Calculated properties

At the WC level, HgYAuGa (F-43m) (remark: doubtful) shows a mean carrier speed at the Fermi energy of 8.544 10⁵ m/s.
According to r²SCAN+rVV10, NiAs-type titanium(II) selenide (biaxial ε_∥ = +2%, (11-20) plane) (remark: doubtful) has a mean carrier speed at the Fermi energy of 2.440 10⁵ m/s.
According to DFT-PBEsol, Ca2Pd (I4/mmm, tetragonal) has a mean carrier speed at the Fermi energy of 4.624 10⁵ m/s, a G_H of 17.25 GPa, a modulus of elasticity (Hill average) of 43.88 GPa, a C11 of 72.80 GPa, a C12 of 16.91 GPa and a C13 of 18.30 GPa.
At the DFT-PBEsol level, CoSe (cobalt monoselenide) (P6_3/mmc, hexagonal) (remark: doubtful) shows a mean carrier speed at the Fermi energy of 3.476 10⁵ m/s.
At the HSE12s level, Ca2InSn (P4/mmm) (remark: doubtful) shows a mean carrier speed at the Fermi energy of 7.561 10⁵ m/s.
According to HISS+SOC, RuAu3 (Pm-3m, cubic) has a mean carrier speed at the Fermi energy of 1.813 10⁵ m/s.
At the DFT (LDA) level, MgMoAu2 (P4/mmm) shows a mean carrier speed at the Fermi energy of 5.722 10⁵ m/s.
According to DFT-PBEsol, Nb3Rh (Fm-3m) (remark: doubtful) has a mean carrier speed at the Fermi energy of 3.450 10⁵ m/s.
At the OFR2 level, SrPb2Bi (P4/mmm, tetragonal) (biaxial ε_∥ = +0.8%, (110) plane) shows a mean carrier speed at the Fermi energy of 6.217 10⁵ m/s, an energy difference ΔE with respect to the unstrained lattice of 1.167 meV atom⁻¹ and an average in-plane stress (tensile positive) of 0.660 GPa.
At the r²SCAN+rVV10+SOC level, AgAuSn2 (P4/mmm, tetragonal) (remark: doubtful) shows a mean carrier speed at the Fermi energy of 8.873 10⁵ m/s.
According to DFT (LDA), Ti2CS (R3m) (on the lattice of Hf2CS) has a mean carrier speed at the Fermi energy of 2.812 10⁵ m/s.
At the r²SCAN-L level, InYSn2 (P4/mmm, tetragonal) (remark: doubtful) shows a mean carrier speed at the Fermi energy of 7.435 10⁵ m/s.
At the MS2 level, TiPtAuLi (I-4m2, tetragonal) (keeping the TiPtAuCu lattice) shows a mean carrier speed at the Fermi energy of 2.930 10⁵ m/s.
According to DFT-HSE06, Ru2CuAl (P4/mmm, tetragonal) (remark: doubtful) has a mean carrier speed at the Fermi energy of 5.140 10⁵ m/s.
According to DFT-r2SCAN, Ba2SrMg (P4/mmm) (on the lattice of Ba2SrZn) (remark: doubtful) has a mean carrier speed at the Fermi energy of 2.486 10⁵ m/s.
At the DFT-PBEsol level, HfPd (P4/nmm, tetragonal) (remark: doubtful) shows a mean carrier speed at the Fermi energy of 2.779 10⁵ m/s.
At the SCAN level, MgIn3 (Pm-3m) (remark: doubtful) shows a mean carrier speed at the Fermi energy of 13.42 10⁵ m/s.
According to WC, AuInPd2 (P4/mmm) (remark: doubtful) has a mean carrier speed at the Fermi energy of 8.061 10⁵ m/s.
At the DFT-HSE06 level, hcp aluminium (under uniaxial strain of +1.6% in the [0001] direction) shows a mean carrier speed at the Fermi energy of 16.42 10⁵ m/s and a longitudinal stress in uniaxial tension (+) or compression (−) of 2.511 GPa.
At the DFT-HSE06 level, kotulskite (PdTe) (P63/mmc) (+2.4% uniaxial strain along [1-100]) (remark: doubtful) shows a mean carrier speed at the Fermi energy of 6.791 10⁵ m/s.
At the SCAN level, La2Cu (P-3m1, trigonal) (remark: doubtful) shows a mean carrier speed at the Fermi energy of 3.183 10⁵ m/s.
At the optPBE-vdW level, InSn (P4/mmm, tetragonal) (remark: doubtful) shows a mean carrier speed at the Fermi energy of 9.729 10⁵ m/s.
At the PBEsol+D3 level, AlSb (aluminium antimonide) (P6_3/mmc, hexagonal) shows a mean carrier speed at the Fermi energy of 8.459 10⁵ m/s and a ΔE relative to the ZB phase of 107.5 meV atom⁻¹.
According to DFT-PBEsol, Sc2ZrIn (Pmmm, orthorhombic) has a mean carrier speed at the Fermi energy of 2.324 10⁵ m/s, a G_H of 38.90 GPa, a modulus of elasticity (Hill average) of 99.19 GPa, an orientationally averaged unscreened plasma frequency of 2.981 eV, a ⟨ρλ⟩ (orientational average) of 16.70 10⁻¹⁶ Ω m² and a ν (Hill average) of 0.275.